First-principles data

DFT (PBEsol) predicts that the point defect Ir(Rh) in Al3 Mg2 Rh1 (space group R-3m) (12.5% Ir doping) has a near-Fermi-level density of states (DOS, window half-width ≈ 0.4 eV) of 0.358 states/eV per atom.

rVV10 predicts that the point defect Sr(In) (site 1 of 2) in In3 Te4 (space group R-3m) (1-in-12 replacement) has a unit cell dimension a of 4.422 Å, a unit-cell parameter c of 40.68 Å, an average distance from the impurity site to the 6 nearest atoms of 3.273 Å and a relative change in volume per atom of 1.395 %.

DFT (r2SCAN) gives the point defect Ni(Mo) in molybdenum diphosphide (space group Cmc21) (1-in-12 replacement) a unit cell dimension a of 3.129 Å, a lattice parameter b of 11.26 Å, a unit-cell parameter c of 5.013 Å, an average distance from the impurity site to the 7 nearest atoms of 2.484 Å and a relative change in volume per atom of -0.301 %.

HSEsol predicts that the Co2 Ga3 Rh1 Zr3(10-10) surface (space group P-62m) (t_film = 12.0 Å) has a work function Φ of 4.09 eV.

hybrid DFT (HSE06) gives a (101)-cut slab of Ge1 Th2 (thickness ~12 Å, Sn replacing the outermost Ge atoms) a work function Φ of 3.32 eV.

hybrid DFT (HSE06) predicts that the La5 S1 Se4(110) surface (space group I4/mmm) (t_film = 6.0 Å) has a near-Fermi-level density of states (DOS, window half-width ≈ 0.2 eV) of 0.340 states/eV per atom.

DFT (r2SCAN) predicts that Cr1 K3 O8 (space group I-42m) has a unit cell dimension a of 6.695 Å and a unit-cell parameter c of 7.551 Å. When it is measured, a = 6.703, c = 7.632 Å (X-ray diffraction).

PBE0 gives As1 Ca1 Mg1 P1 Sr1 (space group Cmc21) a calculated widest gap in the density of states around E_F of 2.525 eV and a calculated HOMO-LUMO gap of 2.525 eV.

vdW-DF3-opt1 gives Br2 Cs2 O1 Rb2 (space group I4/mmm) (remark: doubtful: it includes the strain energy of another functional's geometry) an excess enthalpy over a mechanical mixture of I4/mmm Rb4OBr2 and I4/mmm Cs4OBr2 of -31.26 meV per atom.

vdW-DF2 predicts that Na4GaI5 (space group C2/m) (remark: doubtful: it includes the strain energy of another functional's geometry) has a ΔE_f of -1.55 eV per atom.

hybrid DFT (HSE06) predicts that the Ag1 Cu8 Pt3(001) surface (space group C2/m) (t_film = 12.8 Å) (remark: doubtful: it includes the strain energy of another functional's geometry) has a surface energy per unit area of 1.42 J/m².

hybrid DFT (HSE06) gives Ge2 La3 Pt4 Si2 (space group Immm) a calculated VBM–CBM gap of 0.00 eV.

MN15 predicts that the neutral point defect V(Se) (site 3 of 6) in Cd3 Mg1 Se6 Zn2 (space group P3m1) (supercell of 48 atoms) has a calculated widest gap in the density of states around E_F of 2.796 eV and a calculated HOMO-LUMO gap of 2.796 eV.

DFT (PBEsol) predicts that Li3Tl12S2F13 (space group P1) (close pair) (remark: doubtful: the cells may differ in a second way, such as a distortion that only some of them made, so their differences needn't come from the stated change) has a pair interaction energy E_int (negative values indicate attraction) of -2.913 eV.

GAM gives Cr1 Mo2 N4 V1 (space group P3m1) a near-Fermi-level density of states (DOS, window half-width ≈ 0.2 eV) of 0.448 states/eV per atom.

hybrid DFT (HSE06) predicts that Bi substituting for Ge (next to 6 Te) in Sn2Ge4SeTe5 (space group Pm) (1 in 8) has a calculated HOMO-LUMO gap of 0.000 eV.